Compound  System  Method  Remark  Result
Y2Si2O7 in non-crystalline form  one Ar atom, at one cell's bottleneck, in a ring of 4 Y, 2 Si and 6 O atoms, centred 1.83 Å from the nearest atom of the undisturbed glass, closest contact Ar to O 2.56 Å, at the transition state  r2SCAN+rVV10  a learned potential made the glass; bonds of the glass change; one of the path's saddles is unconfirmed, so the barrier may be too low  QTAIM charge of Ar -0.02 e; maximum displacement d_max of any glass atom 1.41 Å; glass strain energy 2.56 eV; residual network strain energy once the penetrant is removed 0.33 eV
layered hexagonal (held flat) Al0.75Sc0.25N with Zn on 4.17% of the cation sites and Si on 4.17% of the cation sites  stress-free, one quasi-random Al32Sc12Si2Zn2N48 cell  PBEsol  not checked against measurements  ΔE relative to wurtzite 91.7 meV per formula unit
tetragonal rutile SnO2  Zn_Sn defect, total magnetic moment 1 μB for q = -1 and 0 μB for q = -2  r2SCAN + one-dimensional multiphonon theory with HSE06 coupling  from an extrapolated curve; near or past the s-wave limit, so it only shows fast capture; such values missed their lab check badly, and real capture can be far faster  direct MPE hole capture cross section at 300 K (initial charge -2) 2.6e-13 cm²
amorphous indium-zinc oxide (1:1 In:Zn)  O atom (bonded to 3 In; 2.91 Å from the defect) at interstitial H (charge +1; as a hydroxyl; nearest metals In at 2.6 Å, Zn at 2.6 Å, In at 2.6 Å, In at 2.7 Å and In at 3.2 Å)  r²SCAN  such values missed their lab check; a learned potential made the glass  ¹⁷O quadrupole coupling C_Q (eQV_zz/h) 5.51 MHz; quadrupole asymmetry parameter η 0.34